Computed values

| crystal | symmetry | case | theory | surface formation energy [J m⁻²] |
|---|---|---|---|---|
| Hg2ZnSe3 | Cc | (22-1) surface | r²SCAN+rVV10 | 0.43 |
| V3CsO6(001) surface | P21/m, No. 11 | - | r²SCAN | 0.27 |
| GaAc2N3(111) surface | C2/c, No. 15 | - | r²SCAN | 1.09 |
| Y3Ni8Ge8 | P4/mmm | (103) surface, no spin | r²SCAN | 1.28 |